Calculated properties

## clean As-terminated Si(001)-(2×1), neutral S atom on Si's site, surface supercell of 2.36 nm²
rev-vdW-DF2//r2SCAN+rVV10 results
remark: r2SCAN+rVV10 missed its lab check; may include the trapping of the dopant's carrier
energy change on moving the atom from the ninth to the fourth layer, beneath a dimer row: 0.07 eV
sixth-layer segregation energy, referenced to the ninth layer, negative if favourable: -0.01 eV

## Ga2O3 in the amorphous phase, O atom (bonded to 3 Ga; 3.12 Å from the defect) at interstitial H (charge +1; as a hydroxyl; nearest metals Ga at 2.5 Å, Ga at 2.5 Å, Ga at 2.6 Å, Ga at 2.8 Å and Ga at 2.8 Å)
HSE06 on r2SCAN geometries results
remark: such values missed their lab check; a learned potential made the glass
C_Q(¹⁷O): 5.70 MHz

## S on N's site with added H near the interface of Al2O3 on GaN(0001), 4.1 Å deep in GaN, interface 1, Ga-face (0001) GaN/Al2O3
r²SCAN results
remark: one site in one model; not checked against measurements
energy required to remove the H atom to a free neutral atom at fixed defect charge +1: -0.35 eV
hydrogen binding energy referenced to the isolated atom in the n-type limit (Fermi energy at the CBM of GaN, positive if favorable): 0.96 eV

## borosilicate glass with four B to 15 Si (modelled as Si30B8O72), one N2 molecule, at one cell's lowest site, centred 3.21 Å from the nearest atom of the undisturbed glass, closest contact N to B 3.11 Å
r2SCAN on r2SCAN+rVV10 geometries results
remark: not checked against measurements; the glass is a bond-switching model
incorporation energy relative to the isolated gas species (negative if bound): -0.10 eV

## (-111) facet of monoclinic HfO2 hydroxylated to 2.3 terminal and 2.3 bridging OH sites per nm², band of the rock of CH2 bonded to C and Ga (3 modes per cell) at the reacting site after the step O-H* + GaEt3 → O-GaEt2* + C2H6, simulation cell of 1.3 nm²
r2SCAN+rVV10 results
remark: the product may have lower forms
relative contribution of the named vibration to the band: 45 %

## amorphous SnO2, one H2 molecule, at one cell's bottleneck, in a ring of 5 Sn and 5 O atoms, centred 1.66 Å from the nearest atom of the undisturbed glass, closest contact H to O 1.70 Å
r2SCAN+rVV10 results
remark: not checked against measurements; a learned potential made the glass; for the intact gas, which may also react with the glass
overall permeation barrier along the optimal minimum-energy path (MEP) through the glass, referenced to the isolated gas species: 1.38 eV
diffusion barrier (highest point on the lowest-barrier path through the glass, relative to the lowest-energy site): 1.30 eV
zero-point contribution to the permeation barrier: 0.16 eV

## the aqueous reaction HF + Sc(OH)2(NHScF(OH)(H2O))(H2O) → Sc(OH)2(NH2)(H2O) + ScF2(OH)(H2O), undissociated molecules at 1 mol/L in pure water, no explicit solvent
r2SCAN-D4/SMD//B3LYP-D4 results
remark: checked against only a few measurements; the continuum hydrates HF too weakly
reaction Gibbs energy ΔrG at 25 °C: -116.9 kJ/mol

## gas-phase dissociation Hf(NHtBu)(OMe)3⁻ → Hf(NHtBu)(OMe)2⁻ + OCH3
ωB97M-V//ωB97X-D3(BJ) results
remark: not checked against measurements; the ion is at best metastable
0 K dissociation energy: 4.18 eV

## gallium monoarsenide [F-43m, cubic], ordered substitutional alloy with Mn occupying 1/8 of the Ga sites, neutral Ga7MnAs8 supercell, space group F-43m, uniaxial tension along [111], all other stress components relaxed
RPBE results
true tensile stress at 15% strain: 9.42 GPa
true tensile stress at 17.5% strain: 9.25 GPa
true tensile stress at 20% strain: 5.56 GPa

## interstitial O atom in the vicinity of the a-Al2O3/a-SiO2 interface, at a depth of 4.7 Å in amorphous Al2O3 from interface 1, bonded to 2 Al + 1 O for q = +1 and to 3 Al for q = -2
HSE results
remark: one site in one model; a metastable level; includes a wider rearrangement of the stack; the defect moves or rebonds away from this site; not converged with the cell's size; its depth differs with its charge; this method missed its lab check; includes rebonding
ε_vert(-1→-2) − E_VBM(a-Al2O3): 3.47 eV
E(q = -2, geometry of q = -1) − E(q = -2, relaxed geometry): 2.05 eV
mass-weighted distortion ΔQ (-1/-2): 3.4 amu^½ Å

## amorphous In-Ga mixed oxide with a molar In-to-Ga ratio of 1:1, O atom (bonded to 2 In and 1 Ga; 3.17 Å from the defect) at an O vacancy holding one H (charge -1; as H on metal; the missing O was bonded to 2 In and 2 Ga; nearest metals Ga at 2.3 Å, In at 2.3 Å, Ga at 2.5 Å, In at 2.7 Å and Ga at 2.8 Å)
r²SCAN results
remark: not checked against measurements; a learned potential made the glass; it may ionize in a larger cell; metals trap two of the electrons, and in HSE06 such forms are almost never as stable as charge +1; without the cell's charged background, about 0.2 eV higher per unit of positive charge; with the core hole its sign may differ
initial-state O 1s core-level shift (CLS) from the mean O binding energy in the defect-free film: -1.07 eV
initial-state O 1s core-level binding energy shift relative to the same atom in the defect-free structure: -0.22 eV

## copper [Fm-3m, cubic], pair of substitutional vanadium (replacing copper) and interstitial carbon atoms, supercell with 108 lattice sites
RPBE on rescaled r2SCAN geometries results
remark: not checked against measurements; only an order of magnitude, with no vibrational entropy
log₁₀ Keq for the pairing reaction X + Y ⇌ XY at 100 °C (dilute limit, concentrations normalized per host atom): 15.2
log₁₀ Keq for the pairing reaction X + Y ⇌ XY at 400 °C (dilute limit, concentrations normalized per host atom): 8.8

## pristine monoclinic ZrO2(-111), C atom (in C2H5; bonded to 3 H and C) of the adsorbed product of the step ZnEt* → Zn* + Et* (earlier: ZnEt2 dissociates at its bond to Et), at a coverage of 0.75/nm²
r2SCAN ΔSCF on r2SCAN+rVV10 geometries results
remark: not checked against measurements; the product may have lower forms
C 1s XPS binding-energy shift relative to C bonded to 3 H and C in gaseous diethylzinc (DEZ): -1.01 eV
initial-state part of the C 1s shift (relative to C bonded to 3 H and C in gaseous ZnEt2): 0.45 eV
screening part of the C 1s XPS binding-energy shift relative to C bonded to 3 H and one C in gas-phase DEZ: -1.46 eV

## amorphous phase of In-Ga-Zn-O with 1:3:6 cation stoichiometry, Ga atom (neighbours O at 1.81, 1.90 and 1.90 Å; nearest metal Ga at 2.93 Å; 2.23 Å from the defect) with the most spin in its sphere at an O vacancy holding one H (charge 0; as H on metal; the missing O was bonded to 1 Ga and 3 Zn; nearest metals Zn at 1.8 Å, Zn at 2.0 Å, Ga at 2.2 Å, Zn at 2.5 Å and Zn at 3.2 Å)
r²SCAN results
remark: not checked against measurements; a learned potential made the glass; this method's Ga and In couplings were 30 to 70% too small in two measured radicals; the isotropic part lacks core polarization; this form is never the stable one in HSE06
isotropic ⁶⁹Ga hyperfine interaction A_iso: 2234 MHz
⁶⁹Ga principal hyperfine coupling (smallest in magnitude): 2173 MHz
⁶⁹Ga hyperfine coupling Ayy (intermediate-magnitude principal value): 2175 MHz
⁶⁹Ga hyperfine coupling Azz (largest-magnitude principal value): 2355 MHz

## surface step Al(CH3)2Cl2* + RuCl(CO)3* → Ru(CH3)Cl(CO)3* + Al(CH3)Cl2* on the Al/Ru-terminated (110) face of RuAl
harmonic transition-state theory on rev-vdW-DF2 results
remark: this method missed its lab check on barriers; the barrier may be far too high, as the path may not begin at the reactant's lowest pose; the path may not begin at the reactant's pose
lg(k_rev/s⁻¹) at 300 °C, site-normalised, unit coverages: -10.2

## amorphous In-Ga mixed oxide with a molar In-to-Ga ratio of 3:1, O atom (bonded to 3 In; 3.56 Å from the defect) at interstitial H (charge -1; as H on metal; nearest metals In at 1.8 Å, In at 2.0 Å, Ga at 2.9 Å, In at 3.1 Å and In at 3.3 Å)
r²SCAN results
remark: such values missed their lab check; a learned potential made the glass; usually not the lowest form at this charge
C_Q(¹⁷O): 5.88 MHz
quadrupolar asymmetry parameter ηQ: 0.43

## zinc-blende aluminium arsenide, (Be_Al–O_As) defect complex, global-minimum configuration found for each charge state
DD-r2SCAN results
remark: not checked against measurements
Ω_rel at q = 0: -29.5 Å3
slope of the defect formation energy versus biaxial strain in the (001) plane (tensile positive) for charge state 0: 151 meV/%
strain sensitivity of the defect formation energy under [110] uniaxial tensile stress, signed minimum over orientations (q = 0): 25 meV/%
strain sensitivity of the defect formation energy under [110] uniaxial tensile stress, signed maximum over orientations (q = 0): 124 meV/%

## gaseous Y(OH)(OiPr)2, name: hydroxodiisopropoxoyttrium
binary-encounter-Bethe (BEB) theory on Hartree-Fock orbitals with an ωB97M-V threshold results
remark: not checked against measurements
maximum total electron-impact ionization cross section: 25.1 Å²
electron energy E_max at peak ionization cross section: 81 eV

## Ge(111), with one H on each top Ge atom, etch step Cl2(g) → Cl (on a further Ge) + Cl (on a further Ge), with the surface's Ge-Ge and Ge-Ge parted, and Ge-H formed (the first reaction of Cl2 near the Ge-Ge back bond of (*Ge)2GeCl2; once the site has reacted with 1 HCl), 1.25 nm² cell
RPBE//r2SCAN+rVV10 results
remark: r2SCAN+rVV10 missed its lab check on barriers; a lower path may exist; another bond may react more easily
energy barrier from the adsorbed reactants to the transition state: 0.58 eV
ΔETS vs. isolated reactants: 0.78 eV
reverse barrier: 1.19 eV
overall activation energy (maximum energy increase from any state to any subsequent state): 0.78 eV

## gaseous CuCp(PF3), name: (cyclopentadienyl)(trifluorophosphine)copper
G0W0@ωB97X-D3(BJ)//ωB97X-D3(BJ) results
remark: not checked against measurements
binding energy of occupied level 7, counted from the highest, with levels of like energy grouped: 13.6 eV
binding energy of occupied level 8, counted from the highest, with levels of like energy grouped: 14.3 eV
binding energy of occupied level 9, counted from the highest, with levels of like energy grouped: 16.2 eV
binding energy of occupied level 10, counted from the highest, with levels of like energy grouped: 16.7 eV
binding energy of occupied level 11, counted from the highest, with levels of like energy grouped: 17.4 eV
binding energy of occupied level 12, counted from the highest, with levels of like energy grouped: 17.8 eV

## breaking of the Ge-O bond in a cluster model of GeO2, Ge(OGeH3)2(OH)-OGeH3, on reaction with HF in the aqueous phase, 3 added explicit waters, c(etchant) = 1 mol/L, along the associative path
LC-ωPBE-D3(BJ)/SMD//B3LYP-D4 results
remark: this method missed its lab check
reactant-complex free energy at 25 °C, referenced to the free reactants: 12.7 kJ/mol
relative Gibbs energy of TS1 (Ge-F formation, 25 °C, separated reactants taken as zero): 50.9 kJ/mol
ΔG for forming the first intermediate, an adduct, from the separate reactants at 25 °C: 30.9 kJ/mol
G_rel of the 2nd TS (H transfer, 25 °C, reference: reactants at infinite separation): 34.5 kJ/mol
Gibbs free energy change from the separated reactants to the second intermediate, an adduct, at 25 °C: 16.1 kJ/mol
free energy of adduct intermediate IM3 with respect to the isolated reactants at 25 °C: 17.7 kJ/mol

## diffusion of the interstitial N along the coincidence interface of tetragonal MoSi2(110) with N-terminated wurtzite AlN(000-1), matched at 4:9 surface cells, rotated by 0.1°, AlN strained by -2.8% and -3.1%
RPBE results
remark: the same calculation in r2SCAN missed its lab check; an idealized interface
segregation energy relative to the same defect in bulk MoSi2 (negative = favourable): -3.43 eV

## OH-terminated amorphous Al2O3 (7.2 OH nm⁻²), C atom (bonded to 3 H and N; one of 4 alike) of intact adsorbed W(NtBu)2(NMe2)2, at a coverage of 0.45/nm²
r2SCAN ΔSCF on r2SCAN+rVV10 geometries results
remark: not checked against measurements; one small patch, and a learned potential made the glass; the surface is metastable, as it has a lower form; at best metastable, as a reacted form is lower
core-level carbon 1s binding-energy shift relative to C bonded to 3 H and N in gaseous W(NtBu)2(NMe2)2: -0.87 eV
initial-state part of the C 1s shift (relative to C bonded to 3 H and N in gaseous W(NtBu)2(NMe2)2): 0.06 eV
final-state (screening) part of the C 1s shift (relative to C bonded to 3 H and N in gaseous W(NtBu)2(NMe2)2): -0.93 eV

## amorphous In-Zn mixed oxide with a molar In-to-Zn ratio of 1:3, In atom (bonded to 5 O; 3.29 Å from the defect) at interstitial H (charge +1; as a hydroxyl; nearest metals Zn at 2.3 Å, Zn at 2.4 Å, In at 2.7 Å, Zn at 2.9 Å and Zn at 3.2 Å)
LAK on r2SCAN geometries results
remark: such values missed their lab check, which had only other elements; a learned potential made the glass; includes a lasting rearrangement of the glass
C_Q(¹¹⁵In): -261 MHz